Calculated properties

antifluorite Mg₂Si / AM05 / zone-center transverse-optic mode frequency ωTO: 281 cm-1 [experimental value: zone-centre TO phonon = 278 cm⁻¹ (infrared absorption maximum)]
PbFCl-type BiOBr / DFT (r2SCAN) (remark: the highest polar mode's) / zone-center transverse-optic mode frequency ωTO: 476 cm-1
monoclinic GaTe (C2/m, monoclinic) / revPBE (remark: it relaxed far from the starting structure; the highest polar mode's) / zone-center transverse-optic mode frequency ωTO: 256 cm-1
kyawthuite (BiSbO4) (C2/c) / DFT-PBEsol (remark: the highest polar mode's) / zone-center transverse-optic mode frequency ωTO: 671 cm-1
delafossite LaCuO₂ (R3̄m, rhombohedral) / HSEsol (remark: the highest polar mode's) / zone-center transverse-optic mode frequency ωTO: 634 cm-1
rocksalt LaS (Fm3̄m, cubic) / DFT (LDA) / zone-center transverse-optic mode frequency ωTO: 275 cm-1
zincblende AlP (F4̄3m, cubic) / r²SCANh / zone-center transverse-optic mode frequency ωTO: 443 cm-1 [experimental value: zone-centre TO phonon = 54.5 meV (zincblende)]
2H-WSe₂ / BLYP (remark: it relaxed far from the starting structure; the highest polar mode's) / zone-center transverse-optic mode frequency ωTO: 281 cm-1
ε-FeSi (P213) / r²SCAN+D4 (remark: the highest polar mode's) / zone-center transverse-optic mode frequency ωTO: 490 cm-1
CuCrO₂ (R3̄m, rhombohedral) / hybrid DFT (HSE06) (remark: the highest polar mode's) / zone-center transverse-optic mode frequency ωTO: 692 cm-1
wurtzite AlN / PBE0 (remark: the highest polar mode's) / zone-center transverse-optic mode frequency ωTO: 679 cm-1 [experimental value: zone-centre TO phonon = 673 cm⁻¹ (wurtzite, E1, low temperature, first-order Raman scattering)]
zinc-blende ZnSe (F-43m) / optB86b-vdW / zone-center transverse-optic mode frequency ωTO: 202 cm-1 [experimental value: zone-centre TO phonon = 6.12 THz (zincblende)]
delafossite CuInO2 (R-3m) / revPBE+D3 (remark: the highest polar mode's) / zone-center transverse-optic mode frequency ωTO: 598 cm-1
geikielite (MgTiO₃) (R3̄, rhombohedral) / DFT (r2SCAN) (remark: the highest polar mode's) / zone-center transverse-optic mode frequency ωTO: 712 cm-1
wurtzite ZnO / DFT (r2SCAN) (remark: the highest polar mode's) / zone-center transverse-optic mode frequency ωTO: 399 cm-1 [experimental value: zone-centre TO phonon = 380 cm⁻¹ (wurtzite, A1, bulk sample, Raman spectroscopy)]
NaCl-type YbS / rev-vdW-DF2 / zone-center transverse-optic mode frequency ωTO: 230 cm-1 [experimental value: zone-centre TO phonon = 199 cm⁻¹ (IR)]
chalcopyrite CuGaS₂ / r²SCAN0 (remark: the highest polar mode's) / zone-center transverse-optic mode frequency ωTO: 377 cm-1
zinc-blende CdTe (F-43m) / r²SCAN+rVV10 / zone-center transverse-optic mode frequency ωTO: 140 cm-1 [experimental value: zone-centre TO phonon = 141 cm⁻¹ (zincblende, approximate, fundamental infrared lattice vibration)]
MgAl₂O₄ spinel / PBE+D3 (remark: the highest polar mode's) / zone-center transverse-optic mode frequency ωTO: 663 cm-1
PtSe₂ (P3̄m1, trigonal) / revPBE (remark: it relaxed far from the starting structure; the highest polar mode's) / zone-center transverse-optic mode frequency ωTO: 220 cm-1
CdCl₂ (R3̄m, rhombohedral) / HSEsol (remark: the highest polar mode's) / zone-center transverse-optic mode frequency ωTO: 213 cm-1
double perovskite Ba₂MgWO₆ (Fm3̄m, cubic) / B3LYP (remark: the highest polar mode's) / zone-center transverse-optic mode frequency ωTO: 575 cm-1
diamond cubic Si / SCAN / zone-center transverse-optic mode frequency ωTO: 523 cm-1 / LO(Γ) frequency: 523 cm-1 [experimental value: zone-centre TO phonon = 520 cm⁻¹ (diamond, degenerate with LO, Raman), zone-centre LO phonon = 520 cm⁻¹ (diamond, degenerate with TO, Raman)]
1T-ZrS₂ / BLYP (remark: it relaxed far from the starting structure; the highest polar mode's) / zone-center transverse-optic mode frequency ωTO: 313 cm-1
NiO (Fm-3m) / BLYP / zone-center transverse-optic mode frequency ωTO: 302 cm-1 [experimental value: zone-centre TO phonon = 401 cm⁻¹ (NaCl type)]
zincblende CuBr / vdW-DF-cx / zone-center transverse-optic mode frequency ωTO: 139 cm-1 [experimental value: zone-centre TO phonon = 125 cm⁻¹ (zincblende)]
rock-salt TiN (Fm-3m) / revTPSS / zone-center transverse-optic mode frequency ωTO: 545 cm-1
zincblende GaN / r²SCANh / zone-center transverse-optic mode frequency ωTO: 555 cm-1 [experimental value: zone-centre TO phonon = 555 cm⁻¹ (zincblende, 298 K, Raman)]
gadolinium orthoferrite (GdFeO₃) / PBE+D3 (remark: the highest polar mode's) / zone-center transverse-optic mode frequency ωTO: 510 cm-1
InSb-I / DFT-PBE / zone-center transverse-optic mode frequency ωTO: 165 cm-1 [experimental value: zone-centre TO phonon = 22.9 meV (zinc blende, single crystal, 300 K)]
perovskite KMgF₃ (Pm3̄m, cubic) / r²SCAN+D4 (remark: the highest polar mode's) / zone-center transverse-optic mode frequency ωTO: 481 cm-1
monoclinic Ga₂S₃ / RPBE (remark: the highest polar mode's) / zone-center transverse-optic mode frequency ωTO: 377 cm-1 [experimental value: Ga2S3 (γ, F-43m): zone-centre TO phonon = 9.45 THz, or 315 cm⁻¹ (298 K, infrared reflectivity)]